Computed values

compound, space group, system, functional, result
In1 La1 S1 Se1, "Pm, No. 6", lattice fixed to that of LaAlSeS, HSE06, average distance from each atom to its closest neighbor 2.698 angstrom; mean distance between the indium site and the 3 closest atoms 2.617 angstrom
S5 Se1 Sn2 Zr1, "P3m1, No. 156", lattice fixed to that of TiSn2S5Se, r²SCAN+D3(BJ), average distance from each atom to its closest neighbor 2.561 angstrom; mean distance between the zirconium site and the 6 closest atoms 2.599 angstrom